Simulation summary

1. BeO16S4Sc2 [P-4]: DFT-r2SCAN average volume per atom 14.6 Å3/atom